Calculated properties

We ran PBE on B82 Ni<sub>2</sub>In (4 GPa) and found that its dilatation ΔV/V is -2.799 %.